F13 Ge2 Sc2 Te1 (P1̄); r2SCAN+rVV10; density 4.20 g/cm³; energy above competing phases 49 meV/atom; cohesive energy 4.86 eV/atom
BiRuO5 (C2/c); r2SCAN+rVV10; net magnetic moment 0.00 μB per atom
Cd1 Ge1 Hg1 P4 Si1 (I4̄); HSE06; theoretical band gap 1.73 eV
K2Ca2NClF2 (R-3m); r2SCAN; bulk modulus 49 GPa